B3LYP-D4/C-PCM with 12 explicit outer waters gives [Sn(HSO4)(SO4)(OH)(H2O)3](aq) (octahedral, singlet, ligand bound by 2 sulfuryl O, protonated at sulfuryl O; ligand, in any protonation state: sulfate) a mean Sn–ligand bond length via the sulfuryl O donors of 2.098 Å, a Sn–O(H) bond length (avg.) of 1.998 Å, a ⟨r(Sn–OH2)⟩ of 2.100 Å, a number of hydrogen bonds donated to outer-sphere water molecules of 5 and a number of H-bonds accepted from outer-shell waters of 6.